{"compound": "urusovite (CuAlO(AsO₄))", "system": "(100) facet", "method": "r2SCAN", "γ_surf [J m-2]": 0.91}
{"compound": "In₆Se₃S₂", "space_group": "R-3m", "method": "r2SCAN+rVV10", "modulus of elasticity in shear [GPa]": 18, "elastic modulus [GPa]": 48}
{"compound": "LiYI₄", "space_group": "P2/m", "method": "r2SCAN", "modulus of elasticity in shear [GPa]": 5, "elastic modulus [GPa]": 13}
{"compound": "Ag₂In₂TeS₃", "space_group": "C2", "method": "an optimally tuned hybrid with spin-orbit coupling", "computed E_gap [eV]": 1.62}
{"compound": "NiPdSi₂", "space_group": "P2₁/m", "system": "Bᵢ center", "method": "r2SCAN", "B–host binding energy for a single guest atom [eV]": -1.41, "volume occupied by a single inserted B atom [Å^3]": 9.2, "M_tot(host cell + one B atom) − M_tot(host cell) [μ_B]": 0.00}
{"compound": "chalcopyrite MgSnP₂", "method": "G₀W₀@r2SCAN (with r2SCAN's spin-orbit coupling added)", "computed spin-orbit-corrected G0W0 minimum direct gap [eV]": 2.32, "computed E_g,dir − E_g (G0W0+SOC) [eV]": 0.00}
{"compound": "BaCu2As2", "space_group": "I4/mmm", "method": "r2SCAN", "theoretical density [g cm⁻³]": 6.61, "energy relative to competing phases [meV atom⁻¹]": 8, "cohesive energy (E_coh) [eV atom⁻¹]": 3.73, "electronic DOS g(E_F) [per eV per atom]": 0.48}
{"compound": "Y₂Pt₇Ga₁₂", "space_group": "P-6", "system": "(21-31) facet", "method": "RPBE", "RPBE ΔE_ads(*C) [eV]": 2.879, "E_ads of CH₃ (RPBE) [eV]": 0.54, "relative adsorption energy E_ad(C) − E_ad(CH₃) at the RPBE level [eV]": 2.34}
{"compound": "PbS", "space_group": "Pnma", "system": "Cl on S's site", "method": "the study of a defect (r2SCAN+rVV10, against HSE06's band edges)", "E_form (mid-gap Fermi level, growth conditions favoring the defect) [eV]": -0.18}
{"compound": "Hf₃Cu₄", "space_group": "I4/mmm", "system": "(110) facet", "method": "r2SCAN", "remark": "on (110), O next to Hf, H to Cu and Hf", "r2SCAN E_act for H₂O_ads dissociation [eV]": 0.13, "energy of the H₂O dissociation transition state with the r2SCAN functional [eV]": -1.023}
{"compound": "Na₂Ga₂S₃", "space_group": "C2/m", "method": "r2SCAN+rVV10", "theoretical density [g cm⁻³]": 3.20, "energy relative to competing phases [meV atom⁻¹]": -41, "cohesive energy (E_coh) [eV atom⁻¹]": 3.61}
{"compound": "BaSrPrNbO₆", "space_group": "P-1", "system": "(1-12) facet", "method": "the study of adsorption in HSE06 (starting from r2SCAN's structures)", "CO adsorption energy (HSE06) [eV]": -1.29}
{"compound": "Ti₂NbGe₂", "space_group": "P4/mbm", "method": "r2SCAN", "theoretical density [g cm⁻³]": 6.86, "energy relative to competing phases [meV atom⁻¹]": 19, "cohesive energy (E_coh) [eV atom⁻¹]": 5.38, "electronic DOS g(E_F) [per eV per atom]": 0.47}
{"compound": "Y₂₄Al₇MoO₄₈", "space_group": "P1", "system": "(-111) facet", "method": "r2SCAN", "γ_surf [J m-2]": 1.09}
{"compound": "IrMo₇Se₁₆", "space_group": "P1", "method": "r2SCAN+rVV10", "site magnetic moment (max.) [μ_B]": 0.44, "saturation magnetization [T]": 0.00, "energy gain of the FM state over the most stable alternative spin configuration [meV per magnetic atom]": -6}
{"compound": "Pd4Al3", "space_group": "R-3", "method": "r2SCAN", "atomic volume [Å3/atom]": 14.3}
{"compound": "AgRhTe₄", "space_group": "P2₁/c", "method": "r2SCAN+rVV10", "theoretical density [g cm⁻³]": 7.95, "energy relative to competing phases [meV atom⁻¹]": 2, "cohesive energy (E_coh) [eV atom⁻¹]": 3.44, "electronic DOS g(E_F) [per eV per atom]": 0.29}
{"compound": "BaPbTi₂O₆", "space_group": "I4mm", "method": "r2SCAN", "theoretical density [g cm⁻³]": 6.84, "energy relative to competing phases [meV atom⁻¹]": 5, "cohesive energy (E_coh) [eV atom⁻¹]": 6.10}
{"compound": "Nb", "method": "r2SCAN+rVV10", "modulus of elasticity in shear [GPa]": 26, "elastic modulus [GPa]": 76, "lab value": "shear modulus = 37.5 GPa (bcc, polycrystal, 298 K), Young's modulus = 104.9 GPa (bcc)"}
{"compound": "HfSn₁₅O₃₂", "space_group": "Fmmm", "method": "B3LYP", "atomic volume [Å3/atom]": 12.4}
{"compound": "Gd₁₅Bi₁₆InO₄₈", "space_group": "R3", "method": "r2SCAN", "bulk modulus B [GPa]": 77}
{"compound": "Mg₃NiO₄", "space_group": "Pm-3m", "system": "(100) facet", "method": "r2SCAN+U", "remark": "from the mean of two faces 0.4 eV apart", "χ (semilocal DFT) [eV]": 1.36, "semilocal IP [eV]": 5.26}
{"compound": "Mo₃B", "space_group": "Cmcm", "system": "(021) facet", "method": "the study of adsorption in HSE06+D4 (starting from r2SCAN's structures)", "adsorption energy ΔE_H calculated with HSE06+D4 [eV]": -1.342}
{"compound": "Sc₈ZnIn₂₃", "space_group": "P4/mmm", "method": "r2SCAN", "heat of formation [eV atom⁻¹]": -0.39}